Calculated properties

rutile MgF2, substitutional Sc impurity at the Mg site (Sc_Mg)
functional: DD-RSH-CAM
distance from the Sc atom to its nearest neighbour, F (charge +1): 2.00 Å
displacement of the Sc atom from the lattice site (charge +1): 0.00 Å
distance from the Sc atom to its nearest neighbour, F (charge 0): 2.09 Å
displacement of the Sc atom from the lattice site (charge 0): 0.00 Å
distance from the Sc atom to its nearest neighbour, F (charge -1): 2.12 Å
displacement of the Sc atom from the lattice site (charge -1): 0.21 Å